{"formula": "free-standing ZrO2 slab (parent phase: polar orthorhombic Pca21, orientation: (001), cation layers: 6)", "case": "polar axis c, 1×2 cell, 2 OH⁻ on the positive face and 2 H⁺ on the negative face, co-doped with 1 Al for Zr and 1 F for O per 53 Å² cell, dopants in the outermost cation layer at the negative face", "xc": "r2SCAN+rVV10", "remark": "not checked against measurements; sensitive to the arrangement of H; the k-mesh can miss a band edge", "ionisation energy (polarization's positive face) [eV]": 6.49, "ionisation energy (polarization's negative face) [eV]": 6.60, "electron affinity (polarization's positive face) [eV]": 2.66, "electron affinity (polarization's negative face) [eV]": 2.77, "calculated band gap (counting any surface states) [eV]": 3.8}
{"formula": "m-Hf0.5Zr0.5O2 (111) slab in vacuum (P21/c, 5 cation layers)", "case": "Hf and Zr alternating plane by plane, 4 surface O swapped for 2 F apiece on each side of a cell of area 49 Å²", "xc": "r2SCAN+rVV10", "remark": "not checked against measurements; the k-mesh can miss a band edge", "ionisation energy (mean of both faces) [eV]": 9.89, "electron affinity (mean of both faces) [eV]": 5.49}
{"formula": "a free-standing (110) film of 6 cation layers cut from non-polar orthorhombic (Pbcn) ZrO2", "case": "indexed on a 5.0 × 5.6 × 5.2 Å cell, bare, held to its symmetry", "xc": "one-shot HSE06 on r2SCAN+rVV10 orbitals and geometries", "remark": "not checked against measurements; the Pbcn crystal isn't quite a minimum; keeps its phase only while its symmetry is held; the k-mesh can miss a band edge", "ionisation energy (mean of both faces) [eV]": 7.22, "electron affinity (mean of both faces) [eV]": 1.65, "calculated band gap (counting any surface states) [eV]": 5.6}
{"formula": "freestanding polar orthorhombic (Pmn2_1) HfO2 (010) slab with 6 cation layers", "case": "Miller indices referred to a 3.4 × 5.1 × 3.8 Å cell, 2 H2O adsorbed per 26 Å² surface cell on each side", "xc": "one-shot HSE06 on r2SCAN+rVV10 orbitals and geometries", "remark": "this method missed its lab check; sensitive to the arrangement of H; the k-mesh can miss a band edge", "ionisation energy (from the bulk band edge, mean of both faces) [eV]": 7.25}